DFT results

Crystal, Theory, Result, experimental value
rhombohedral TiF3, r2SCAN+U, spin moment per Ti atom 0.72 Bohr magnetons, -
phenacite (Be2SiO4), r2SCANh, length of lattice vector a 12.437 Å; c 8.223 Å, "a = 12.45, c = 8.23 Å (phenakite)"